DFT results

With PBE+D3(BJ), we obtain for In2BPSb2 (#156) (remark: doubtful: it includes the strain energy of another functional's geometry) an enthalpy of formation of 0.26 eV atom⁻¹.

With PBE+D4, we obtain for a sheet of BiSbTe3 (#10) (1 layer thick) an enthalpy of formation of -0.11 eV atom⁻¹.

Calculations on ZrGeSi4N8 (#6) with DFT-LDA (remark: doubtful: it includes the strain energy of another functional's geometry) yield an enthalpy of formation of -1.14 eV atom⁻¹.

Calculations on ZnF2 (P6222) with r²SCAN yield an enthalpy of formation of -2.39 eV atom⁻¹. Measurements on ZnF2 (P42/mnm) find a formation enthalpy of -764.4 kJ/mol (298 K, fluorine bomb calorimetry).

Calculations on NiCoFe (#156) with GGA-PBEsol yield an enthalpy of formation of 0.04 eV atom⁻¹.

With SevenNet-0 (machine-learned potential), we obtain for NbTaSe8 (#89) an enthalpy of formation of -0.54 eV atom⁻¹.

Calculations on Y4Ga3AlN8 (Pm) with DFT-LDA yield an enthalpy of formation of -1.30 eV atom⁻¹.

With SevenNet-0 (machine-learned potential), we obtain for Cd3F2BrCl3 (#42) an enthalpy of formation of -1.35 eV atom⁻¹.

Calculations on a sheet of Ga2TeSe (#156) (1 layer thick) with PBE+D3(BJ) yield an enthalpy of formation of -0.35 eV atom⁻¹.

With PET-OMat-S (machine-learned potential), we obtain for AlGaIn3Sb5 (#160) an enthalpy of formation of -0.11 eV atom⁻¹.

With rev-vdW-DF2, we obtain for a sheet of Ge2PBr (#31) (1 layer thick) an enthalpy of formation of -0.25 eV atom⁻¹.

Calculations on Na6B2Se5S (P1) with PET-OMat-S (machine-learned potential) yield an enthalpy of formation of -0.83 eV atom⁻¹.

Calculations on MoWS2Se2 (#187) with r2SCAN+D3(BJ) yield an enthalpy of formation of -0.82 eV atom⁻¹.

Calculations on Sn2NaAs2 (#166) with r²SCAN (remark: doubtful: it includes the strain energy of another functional's geometry) yield an enthalpy of formation of -0.32 eV atom⁻¹.

Calculations on Co9NbTa2 (#164) with PET-OMat-S (machine-learned potential) yield an enthalpy of formation of -0.21 eV atom⁻¹.

Calculations on a sheet of Sn2GeSe6 (C2/m) (1 layer) with PET-OMAD-S+D3(BJ) (machine-learned potential) yield an enthalpy of formation of -0.15 eV atom⁻¹.